Calculated properties

At the r²SCAN+D3(BJ) level, Be replacing Mg (Be_Mg) in chalcopyrite magnesium germanium diphosphide (1 in 10) shows a substitution energy E_sub of 0.85 eV.